tetragonal Sr2Pt3AuSi4 (P-4m2, #115), Li(Au) defect, 1 in 4 | DFT-PBEsol | substitution energy: 0.09 eV
Cu3Au-type VPt3, Sc(Pt) defect, 1 in 24 | DFT-HSE06 | substitution energy: -1.63 eV